crystal; space group; system; theory; workfunction [eV]
Ba4RhPd3(10-11) surface; P-3m1; -; r2SCAN; 2.30
V3C(021) surface; Cmcm; -; r2SCAN; 4.34
Ti3BeGe4Sb2(116) surface; P4/nmm; -; r2SCAN; 4.45
TbBiTe(110) surface; P4/nmm; -; r2SCAN+rVV10; 4.06
Pd3Te2(10-11) surface; R32; -; r2SCAN; 4.72
LaPd5(21-30) surface; P6/mmm; -; r2SCAN; 3.90
Y2NiSn6(131) surface; Cmmm; no spin; r2SCAN; 4.03
lanthanum monoxide(0001) surface; P-3m1; -; r2SCAN; 3.18